Computed values

hydroxylated m-ZrO2(-111) at a bridging OH coverage of 4.5 nm⁻², surface Zr atom (bonded to 6 O, and to O of the adsorbate; 1.8 Å below the adsorbate-free surface's top heavy atom) beside reacted H2O2 (split into HO2 (on Zr) and H (on O)), coverage 0.75 × 10¹⁴ cm⁻² / r2SCAN ΔSCF on r2SCAN+rVV10 geometries (remark: its lab check passed, but had no case like this; its calibration, in a metal, may not carry over; other products may be lower; less sure for a transition metal in a compound) / Zr 3d5/2 binding energy (referenced to the vacuum level of the adsorbate-free surface, calibrated to one measured line) 186.09 eV